Simulation summary

Calculations on Li3MnTi2S6 (space group C2/m) with r2SCAN yield a volume of 16.6 Å^3/atom.
Calculations on VNi2Pt8 (space group C2/m) with r2SCAN yield a volume of 14.4 Å^3/atom.
Calculations on CdMn3I8 (space group R-3m) with r2SCAN+U+rVV10 yield a volume of 34.5 Å^3/atom.
With r2SCAN, we obtain for TiMoMn4 (space group F-43m) a volume of 14.0 Å^3/atom.
With r2SCAN, we obtain for YMgIr2Ga2 (space group P-3m1) a volume of 17.6 Å^3/atom.
Calculations on Ca2HfNbN4 (space group P2/m) with r2SCAN yield a volume of 12.5 Å^3/atom.
Calculations on Ti3Cu2In3 (space group P-62m) with r2SCAN yield a volume of 17.2 Å^3/atom.
Calculations on Co3Ni (space group R-3m) with r2SCAN yield a volume of 10.7 Å^3/atom.
Calculations on BaErF5 (space group C2/c) with r2SCAN yield a volume of 14.6 Å^3/atom.
Calculations on TiV (space group P4/nmm) with r2SCAN yield a volume of 15.8 Å^3/atom.
With r2SCAN+rVV10, we obtain for Cs2AmBr5 (space group Pnma) a volume of 39.1 Å^3/atom.
Calculations on BaIr3Si7 (space group R-3c) with r2SCAN yield a volume of 16.1 Å^3/atom.
Calculations on Ni3PtAl4 (space group P4/mmm) with r2SCAN yield a volume of 12.4 Å^3/atom.
With r2SCAN, we obtain for SrScGa (space group P4/nmm) a volume of 28.7 Å^3/atom.
With r2SCAN, we obtain for ThRuIn (space group C2/m) a volume of 23.2 Å^3/atom.
Calculations on RaCoF6 (space group P-1) with r2SCAN+U yield a volume of 14.1 Å^3/atom.